Relaxed structures from a DFT study of these cases:
- the Mo-N pair (Mo on Ru's site and interstitial N) in Ru (P63/mmc); 96-site supercell
- Mo on Ru's site in Ru (P63/mmc); 96-site supercell
- interstitial N in Ru (P63/mmc); 96-site supercell

They can include metastable forms, forms that only their symmetry keeps from distorting, and reference structures, such as a clean host or a free molecule. Many lattices were held, and may come from another functional. Learned potentials proposed many of the starting structures, and made any amorphous part.

A supercell with Mo in place of Ru and interstitial N (1 Mo, 1 N and 95 Ru atoms), relaxed in r2SCAN:
97
Lattice="10.8325 0 0 -5.4162 9.3812 0 0 0 12.8055" pbc="T T T"
Ru 2.746 1.586 1.091
Ru 5.416 1.558 1.067
Ru 8.086 1.586 1.091
Mo 0 1.672 1.108
Ru -1.362 3.915 1.068
Ru 1.362 3.915 1.068
Ru 4.058 3.911 1.066
Ru 6.775 3.911 1.066
Ru 5.416 6.215 1.095
Ru -2.708 6.268 1.069
Ru 0 6.251 1.071
Ru 2.708 6.268 1.069
Ru -3.956 8.54 1.102
Ru 3.956 8.54 1.102
Ru -1.364 8.595 1.069
Ru 1.364 8.595 1.069
Ru 1.369 0.782 3.217
Ru 4.067 0.784 3.213
Ru 6.765 0.784 3.213
Ru 9.463 0.782 3.217
Ru 2.709 3.129 3.207
Ru 5.416 3.127 3.195
Ru 8.123 3.129 3.207
Ru 0 3.151 3.232
Ru -1.356 5.472 3.208
Ru 1.356 5.472 3.208
Ru 4.06 5.469 3.208
Ru 6.773 5.469 3.208
Ru -2.698 7.814 3.228
Ru 0 7.82 3.203
Ru 2.698 7.814 3.228
Ru 5.416 7.816 3.218
Ru 0 1.566 5.328
Ru 2.712 1.571 5.343
Ru 5.416 1.57 5.338
Ru 8.12 1.571 5.343
Ru -1.36 3.912 5.347
Ru 1.36 3.912 5.347
Ru 4.065 3.909 5.335
Ru 6.767 3.909 5.335
Ru -2.706 6.254 5.34
Ru 0 6.256 5.335
Ru 2.706 6.254 5.34
Ru 5.416 6.252 5.335
Ru -4.063 8.595 5.345
Ru -1.351 8.599 5.34
Ru 1.351 8.599 5.34
Ru 4.063 8.595 5.345
Ru 1.355 0.785 7.47
Ru 4.068 0.784 7.468
Ru 6.764 0.784 7.468
Ru 9.477 0.785 7.47
Ru 0 3.131 7.471
Ru 2.71 3.133 7.465
Ru 5.416 3.13 7.473
Ru 8.122 3.133 7.465
Ru -1.352 5.478 7.471
Ru 1.352 5.478 7.471
Ru 4.061 5.471 7.466
Ru 6.772 5.471 7.466
Ru -2.702 7.817 7.471
Ru 0 7.816 7.47
Ru 2.702 7.817 7.471
Ru 5.416 7.818 7.469
Ru 0 1.569 9.589
Ru 2.721 1.574 9.577
Ru 5.416 1.565 9.601
Ru 8.112 1.574 9.577
Ru -1.358 3.913 9.593
Ru 1.359 3.913 9.593
Ru 4.061 3.912 9.603
Ru 6.771 3.912 9.603
Ru 5.416 6.242 9.58
Ru -2.704 6.252 9.596
Ru 0 6.255 9.609
Ru 2.705 6.252 9.596
Ru -4.06 8.593 9.584
Ru -1.347 8.599 9.596
Ru 1.347 8.599 9.596
Ru 4.06 8.593 9.584
Ru 1.473 0.835 11.695
Ru 4.053 0.787 11.735
Ru 6.78 0.787 11.735
Ru 9.36 0.835 11.695
Ru 2.706 3.116 11.738
Ru 5.416 3.128 11.735
Ru 8.126 3.116 11.738
Ru 0 3.163 11.717
Ru -1.357 5.469 11.736
Ru 1.357 5.469 11.736
Ru 4.07 5.482 11.738
Ru 6.762 5.482 11.738
Ru 5.416 7.704 11.706
Ru -2.67 7.798 11.71
Ru 0 7.822 11.74
Ru 2.67 7.798 11.71
N 0 0.001 12.783

A supercell with Mo in place of Ru and interstitial N (1 Mo, 1 N and 95 Ru atoms), relaxed in r2SCAN:
97
Lattice="10.8325 0 0 -5.4162 9.3812 0 0 0 12.8055" pbc="T T T"
Mo 0.013 1.556 1.085
Ru 2.727 1.568 1.074
Ru 5.413 1.56 1.074
Ru 8.106 1.567 1.084
Ru -1.366 3.923 1.084
Ru 1.375 3.923 1.09
Ru 4.061 3.906 1.069
Ru 6.762 3.914 1.091
Ru -2.707 6.259 1.074
Ru 0.002 6.256 1.075
Ru 2.705 6.256 1.068
Ru 5.418 6.257 1.069
Ru -4.057 8.581 1.074
Ru -1.356 8.6 1.061
Ru 1.354 8.597 1.075
Ru 4.06 8.574 1.09
Ru 1.363 0.776 3.206
Ru 4.062 0.779 3.204
Ru 6.768 0.78 3.206
Ru 9.469 0.775 3.21
Ru 0.001 3.138 3.21
Ru 2.707 3.127 3.204
Ru 5.413 3.128 3.203
Ru 8.125 3.127 3.203
Ru -1.354 5.476 3.206
Ru 1.356 5.474 3.207
Ru 4.06 5.473 3.197
Ru 6.768 5.475 3.203
Ru -2.706 7.82 3.204
Ru -0.004 7.82 3.201
Ru 2.708 7.816 3.207
Ru 5.416 7.818 3.204
Ru 0.001 1.563 5.329
Ru 2.714 1.569 5.339
Ru 5.411 1.564 5.332
Ru 8.121 1.568 5.344
Ru -1.36 3.91 5.344
Ru 1.362 3.91 5.344
Ru 4.062 3.913 5.335
Ru 6.765 3.912 5.335
Ru -2.711 6.258 5.332
Ru 0.001 6.259 5.332
Ru 2.711 6.253 5.336
Ru 5.413 6.252 5.335
Ru -4.064 8.592 5.339
Ru -1.354 8.599 5.339
Ru 1.35 8.596 5.332
Ru 4.066 8.592 5.344
Ru 1.365 0.776 7.444
Ru 6.756 0.774 7.445
Ru 8.12 3.129 7.45
Ru -1.355 5.488 7.445
Ru 4.065 0.783 7.468
Ru 9.478 0.778 7.456
Ru 0.003 3.129 7.456
Ru 2.714 3.129 7.463
Ru 5.41 3.129 7.462
Ru 1.357 5.479 7.462
Ru 4.062 5.472 7.476
Ru 6.766 5.476 7.462
Ru -2.708 7.815 7.468
Ru 0.002 7.816 7.467
Ru 2.704 7.811 7.462
Ru 5.418 7.812 7.463
Ru 0.114 1.498 9.573
Ru 8.013 1.502 9.568
Ru 2.702 1.564 9.596
Ru 5.427 1.559 9.601
Ru 1.396 3.929 9.574
Ru 4.064 3.904 9.606
Ru 6.732 3.931 9.579
Ru -1.357 4.036 9.568
Ru -2.699 6.247 9.601
Ru -0.009 6.248 9.603
Ru 2.704 6.257 9.603
Ru 5.421 6.256 9.606
Ru -4.066 8.605 9.596
Ru -1.352 8.598 9.599
Ru 1.355 8.611 9.603
Ru 4.066 8.554 9.574
N 9.472 2.349 10.626
Ru 4.064 0.786 11.735
Ru 2.694 3.129 11.74
Ru 5.427 3.131 11.74
Ru 1.352 5.46 11.737
Ru 4.062 5.473 11.742
Ru 6.773 5.461 11.74
Ru -2.71 7.814 11.735
Ru 0.004 7.815 11.737
Ru 2.717 7.826 11.737
Ru 5.408 7.828 11.74
Ru 9.481 0.68 11.769
Ru 1.399 0.756 11.759
Ru 6.738 0.76 11.764
Ru 0.09 3.176 11.769
Ru 8.029 3.182 11.769
Ru -1.351 5.511 11.764

A supercell with Mo in place of Ru and interstitial N (1 Mo, 1 N and 95 Ru atoms), relaxed in r2SCAN:
97
Lattice="10.8325 0 0 -5.4162 9.3812 0 0 0 12.8055" pbc="T T T"
Ru 5.323 1.509 1.034
Ru 8.208 1.513 1.029
Ru -1.329 3.938 1.04
Ru 4.027 3.927 1.039
Ru 6.774 4.014 1.033
Ru 1.356 8.56 1.039
Mo -0.012 1.56 1.069
Ru 2.729 1.564 1.067
Ru 1.364 3.916 1.068
Ru -2.715 6.248 1.066
Ru 5.427 6.248 1.065
Ru -0.004 6.254 1.068
Ru 2.711 6.258 1.068
Ru -4.061 8.587 1.064
Ru -1.354 8.613 1.066
Ru 4.059 8.597 1.065
N 6.766 2.346 2.182
Ru 6.773 0.656 3.237
Ru 1.362 0.781 3.206
Ru 4.026 0.761 3.229
Ru 9.505 0.755 3.231
Ru -0.008 3.143 3.209
Ru 2.716 3.132 3.202
Ru 5.305 3.192 3.236
Ru 8.237 3.188 3.237
Ru -1.355 5.461 3.207
Ru 1.354 5.473 3.209
Ru 4.062 5.462 3.202
Ru 6.772 5.515 3.225
Ru -2.704 7.816 3.203
Ru 0.01 7.825 3.204
Ru 2.698 7.825 3.205
Ru 5.411 7.818 3.2
Ru 0.005 1.562 5.337
Ru 2.705 1.567 5.349
Ru 1.359 3.907 5.345
Ru -2.708 6.26 5.345
Ru -0.002 6.257 5.34
Ru 2.711 6.255 5.34
Ru 5.415 6.259 5.342
Ru -4.066 8.595 5.335
Ru -1.358 8.595 5.344
Ru 5.412 1.563 5.354
Ru 8.126 1.567 5.358
Ru -1.349 3.915 5.367
Ru 4.051 3.916 5.361
Ru 6.769 3.915 5.352
Ru 1.353 8.587 5.363
Ru 4.068 8.592 5.35
Ru 1.353 0.779 7.47
Ru 4.061 0.779 7.469
Ru 6.767 0.779 7.471
Ru 9.481 0.78 7.469
Ru 0.003 3.127 7.473
Ru 2.704 3.127 7.474
Ru 5.414 3.128 7.471
Ru 8.126 3.129 7.471
Ru -1.352 5.479 7.474
Ru 1.354 5.475 7.467
Ru 4.06 5.475 7.474
Ru 6.77 5.476 7.469
Ru -2.709 7.818 7.47
Ru -0.002 7.814 7.474
Ru 2.706 7.812 7.474
Ru 5.419 7.819 7.469
Ru 0.002 1.562 9.607
Ru 2.708 1.566 9.595
Ru 5.413 1.563 9.602
Ru 8.124 1.567 9.596
Ru -1.356 3.91 9.596
Ru 1.359 3.911 9.597
Ru 4.06 3.91 9.603
Ru 6.77 3.911 9.603
Ru -2.709 6.256 9.6
Ru 0.003 6.253 9.603
Ru 2.706 6.251 9.603
Ru 5.416 6.256 9.601
Ru -4.066 8.595 9.6
Ru -1.357 8.597 9.601
Ru 1.353 8.595 9.602
Ru 4.067 8.592 9.594
Ru 1.359 0.779 11.733
Ru 4.052 0.775 11.713
Ru 6.77 0.774 11.719
Ru 9.482 0.771 11.707
Ru 0.004 3.136 11.726
Ru 2.7 3.127 11.73
Ru 5.412 3.129 11.723
Ru 8.135 3.128 11.723
Ru -1.35 5.476 11.727
Ru 1.354 5.472 11.742
Ru 4.058 5.476 11.732
Ru 6.772 5.483 11.715
Ru -2.706 7.817 11.734
Ru -0.002 7.812 11.732
Ru 2.709 7.813 11.727
Ru 5.415 7.819 11.736
